Ga4NP2Sb [P-4m2]
functional: r2SCAN
density: 5.072 g/cm^3
⟨dNN⟩: 2.286 Å
cell length a: 3.830 Å
c lattice constant: 10.63 Å
mean bond length between the Ga site and its 4 nearest neighbours: 2.342 Å

WRuP2Br2 [P-6m2]
functional: rev-vdW-DF2
density: 7.322 g/cm^3
⟨dNN⟩: 2.524 Å
cell length a: 3.353 Å
c lattice constant: 11.80 Å
mean bond length between the Ru site and its 6 nearest neighbours: 2.603 Å

BaCaTi2O6 [Fm-3m], -1.2% biaxial strain in the (001) plane
functional: PBEsol
density: 5.172 g/cm^3
⟨dNN⟩: 2.105 Å
shortest Ba–X distance (X in the first shell): 2.738 Å
maximum distance from Ba to its first-shell neighbors: 2.766 Å
(001) out-of-plane strain: 0.799 %

Zn5In3 [P3m1]
functional: PBEsol
density: 7.382 g/cm^3
⟨dNN⟩: 2.788 Å
cell length a: 3.106 Å
c lattice constant: 18.07 Å
mean bond length between the Zn site and its 12 nearest neighbours: 2.930 Å

AgAl7 [P-6m2]
functional: PBEsol
density: 3.773 g/cm^3
⟨dNN⟩: 2.836 Å
cell length a: 2.843 Å
c lattice constant: 18.66 Å
mean bond length between the Ag site and its 6 nearest neighbours: 2.825 Å

GaSc2N3 [P3m1]
functional: PBEsol
density: 4.197 g/cm^3
⟨dNN⟩: 2.019 Å
cell length a: 3.345 Å
c lattice constant: 8.234 Å
mean bond length between the Sc site and its 4 nearest neighbours: 2.075 Å

Y3LuO6 [R3]
functional: PBE
density: 6.160 g/cm^3
⟨dNN⟩: 2.224 Å
cell length a: 5.764 Å
c lattice constant: 15.11 Å
mean bond length between the Lu site and its 6 nearest neighbours: 2.265 Å

Mn3Co [Cmmm]
functional: LDA
density: 9.122 g/cm^3
⟨dNN⟩: 2.355 Å
cell length a: 2.660 Å
unit-cell parameter b: 3.904 Å
c lattice constant: 7.844 Å
mean bond length between the Mn site and its 8 nearest neighbours: 2.363 Å

Sr2PNbO6 [P4/mmm]
functional: PBE
density: 5.086 g/cm^3
⟨dNN⟩: 2.137 Å
cell length a: 4.014 Å
c lattice constant: 8.007 Å
mean bond length between the P site and its 6 nearest neighbours: 2.014 Å

As3GaN4 [P3m1]
functional: PBEsol
density: 4.508 g/cm^3
⟨dNN⟩: 1.944 Å
cell length a: 3.046 Å
c lattice constant: 16.07 Å
mean bond length between the As site and its 4 nearest neighbours: 2.259 Å

Ge3C [P-3m1]
functional: PBE
density: 5.341 g/cm^3
⟨dNN⟩: 2.156 Å
cell length a: 3.669 Å
c lattice constant: 12.27 Å
mean bond length between the C site and its 4 nearest neighbours: 2.156 Å

MgZnTe2O8 [P2]
functional: PBE
density: 5.655 g/cm^3
⟨dNN⟩: 1.943 Å
cell length a: 4.764 Å
unit-cell parameter b: 5.713 Å
c lattice constant: 5.114 Å
β (conventional cell): 93.96 degrees